Calculated properties

With DFT-HSE06, we obtain for interstitial H near the pseudomorphic In₀.₅Ga₀.₅As/InP(001) interface (3.1 Å deep on the In₀.₅Ga₀.₅As side of interface 1, q = +1 bonds to 1 As, q = -1 bonds to 1 Ga) (remark: one site in one model; one charge is only metastable; this method missed its lab check; includes rebonding) a vertical level above valence band of In0.5Ga0.5As (charge 0 to +1) of 0.73 eV, a relaxation energy after the vertical transition (charge 0 to +1) of 0.38 eV and a mass-weighted displacement ΔQ between the charge states (+1/0) of 3.3 amu^½ Å.